Calculated properties

We ran DFT-r2SCAN on YCoIn (C2/m, monoclinic) and found that its mean atomic volume is 21 Å^3/atom. We ran r2SCAN+U on SrFeOsO6 (P312, trigonal) and found that its V_zz(Sr) is -2.21 ×10²¹ V/m², its Sr quadrupolar asymmetry parameter η_Q is 0.00, its unsigned quadrupole coupling constant (QCC) of Sr is 16.3 MHz, its frequency of the uppermost Sr NQR line is 2.71 MHz, its V_zz(Fe) is 0.83 ×10²¹ V/m² and its Fe quadrupolar asymmetry parameter η_Q is 0.01. We ran r2SCAN+rVV10 on K2RhBr2Cl4 (I4/mmm, tetragonal) and found that its μ_0M is 0.050 T and its spin polarization of the density of states at the Fermi level is -100 %. When Ti2CuZn (P4/mmm, tetragonal) is calculated with DFT-r2SCAN, the ω_p is 5.26 eV, the RMS Fermi velocity is 4.77 ×10⁵ m/s, the resistivity–mean free path product (ρλ) is 8.95 ×10⁻¹⁶ Ω m², the minimum plasma energy ħω_p is 4.99 eV, the ω_p,max is 5.39 eV and the ρ × λ (best axis) is 8.32 ×10⁻¹⁶ Ω m². When RbBe2InF8 (C2/m, monoclinic) is calculated with DFT-r2SCAN, the number of 2p electrons per fluorine atom in filled states is 5.6 and the mean energy of the filled fluorine 2p states measured from the valence band edge is -1.89 eV. We ran DFT-r2SCAN on YTa6C3S6 (C2/m, monoclinic) and found that its unscreened Drude plasma frequency ħω_p is 3.86 eV, its smallest principal Drude plasma energy ħω_p is 1.02 eV, its lowest plasmon energy is 21.42 eV, its solar absorptance of an opaque sample is 54 %, its luminous transmittance of a 10 nm thick film is 50 % and its energy width ΔE of the hyperbolic window is 1.05 eV. We ran r2SCAN+rVV10 shifted to the HSE06 gap on K3PdCl5 (P4/mbm) and found that its index of refraction at 589 nm for light polarized perpendicular to the c-axis is 1.75 and its refractive index along the c axis at 589 nm is 1.85. When C16H11ClN2O4 (P-1, triclinic) is calculated with r2SCAN+rVV10, the mean atomic volume is 10 Å^3/atom.